Task: estimate the ωB97X-D3(BJ) result for the transition state of the gas-phase ligand exchange SiHCl3 + Al(N(CH3)2)3 → SiCl3N(CH3)2 + AlH(N(CH3)2)2 (reaction path with spin multiplicity 1).
Answer: abs(ν_imag) 129 cm⁻¹, r_Si–Al (extra reactant–reactant bond) 3.01 Å, Mayer bond order for the additional inter-reactant Si-Al bond 0.12 and sum of Hirshfeld atomic charges Σq over the fragment from reactant 1 0.00 e

Task: estimate the r2SCAN with semicore states result for a Zn atom (bonded to 4 O at 1.93 to 2.07 Å) (the lower in coupling of 2 such) in amorphous InGaZnO4 of low density (5.53 g/cm³) (defect-free, quenched sample 7) (remark: such values missed their lab check; a learned potential made the glass).
Answer: electric quadrupole interaction constant C_Q(⁶⁷Zn) 19.7 MHz

Task: estimate the rev-vdW-DF2 result for the surface reaction CH3C(CH)OH_ads → CH3C(CH)O_ads + H_ads on single-crystal Ir(211) (remark: not checked against measurements).
Answer: reaction energy at infinite separation of the adsorbed species -0.61 eV

Q: What does transition-state theory on optB88-vdW//r2SCAN+rVV10 give for tetrakis(dimethylamido)hafnium adsorbed on a full inhibitor layer of methoxytrimethylsilane (bound by SiMe3(OMe) + H* → SiC3H9* + CH4O; 2.5 per nm²) on amorphous HfO2 with 6.7 OH/nm² (1.19 nm² supercell, gas pressure 10 Pa) (remark: not checked against measurements; one patch of a glass that a learned potential made; with estimated vibrations)?
A: The common logarithm of the fraction of sites occupied by the intact molecule at equilibrium at 250 °C, disregarding reactions is -4.9.

Q: What does RPBE//rev-vdW-DF2 give for Al(CH3CH(CH2)CH3)Cp* → Al(CH3CH(CH2)CH3)* + Cp* on Al/Co-terminated CoAl(110) (* = adsorbed) (remark: this method puts whole depositions too far uphill; the program warned about an electronic state)?
A: The reaction energy at infinite separation of the adsorbed species is -0.02 eV.

Task: estimate the RPBE ΔSCF on r2SCAN+rVV10 geometries result for an S atom (bonded to H and C, and to 2 Ru of the surface) of intact adsorbed BuSH on pristine Ru(0001) (θ = 0.99 nm⁻²) (remark: not checked against measurements; at best metastable, as a reacted form is lower).
Answer: core-level S 2p3/2 binding-energy shift (relative to S bonded to H and C in gaseous BuSH, after adding the adsorbate-free surface's work function) -0.16 eV

Task: estimate the HSE06 at r2SCAN's lattice result for F on O's site next to a vacancy of Si in α-quartz SiO2 [P3221] (charge +1, C1 symmetry) (remark: further local modes may be missing).
Answer: F-Si bond distance at the defect in the 72-site cell with one k-point 1.567 Å and bond length r(O–O) in the defect center (72-site supercell, one k point) 1.430 Å

Task: estimate the r2SCAN ΔSCF on r2SCAN+rVV10 geometries result for a surface Al atom (bonded to 3 N, and to S of the adsorbate; level with the adsorbate-free surface's top heavy atom; Al-N 1.85 to 1.91 Å, Al-adsorbate S 2.39 Å) beside reacted EtSH (split into C2H5S (on Al) and H (on N)) on clean AlN(10-10) (θ = 1.08 nm⁻²) (remark: its lab check passed, but had no case like this; its calibration, in a metal, may not carry over; other products may be lower).
Answer: Al 2p3/2 BE (vs. E_vac of the adsorbate-free surface, one-point calibration to experiment) 78.44 eV

Q: What does HSE06 give for I on Si's site in diamond cubic Si [Fd-3m] (charge +1) (remark: rough, as its electronic state depends on the k-points)?
A: The I-Si bond length (4 nearest Si atoms) is 2.79 Å and the I–Si bond-stretching stiffness for each of the 4 Si atoms closest to I is 0.9 eV/Å².

Q: What does PBEsol + defect scattering theory give for Ti on Si's site in TaSi2 [P6222] (remark: not checked against measurements)?
A: The average residual resistivity per at.% over crystal directions, dilute limit is 43.5 μΩ cm per at.%.

Task: estimate the r2SCAN result for an O vacancy in amorphous In-Ga oxide (In:Ga = 2:1) (Fermi level at the conduction band minimum, against ½O2) (remark: a learned potential made the glass; not checked against measurements; some of its traps are shallow in r2SCAN, and may ionise in a larger cell).
Answer: formation energy standard deviation among defect sites, charge 0 0.44 eV

Task: estimate the HSE06 on r2SCAN geometries result for an O atom (bonded to 2 In and 2 Zn; 2.62 Å from the defect) at an O vacancy holding two H (charge +2; as one H on metal and a hydroxyl; the missing O was bonded to 2 In and 1 Ga; nearest metals Ga at 1.7 Å, In at 2.1 Å, Zn at 3.2 Å, In at 3.3 Å and Zn at 3.4 Å) in amorphous phase of In-Ga-Zn-O with 5:1:6 cation stoichiometry (remark: such values missed their lab check; a learned potential made the glass; the sign means little, as η is near 1).
Answer: ¹⁷O NMR quadrupolar coupling parameter C_Q -2.29 MHz